First-principles data

r²SCAN, quasi-harmonic to first order predicts that SrZnO2 (Pnma, no. 62) has a mean linear thermal expansion at 300 K by r2SCAN of 11.5 10⁻⁶/K, a mean linear thermal expansion from 300 to 1000 K by r2SCAN of 12.7 10⁻⁶/K, a mean Grüneisen parameter at 300 K by r2SCAN of 1.36 and a thermal pressure coefficient at 300 K by r2SCAN of 3.48 MPa/K. r²SCAN, quasi-harmonic to first order predicts that La2Ir3Al9 (Cmcm, no. 63) has a mean linear thermal expansion at 300 K by r2SCAN of 8.9 10⁻⁶/K, a mean linear thermal expansion from 300 to 1000 K by r2SCAN of 9.6 10⁻⁶/K, a mean Grüneisen parameter at 300 K by r2SCAN of 1.56 and a thermal pressure coefficient at 300 K by r2SCAN of 3.36 MPa/K.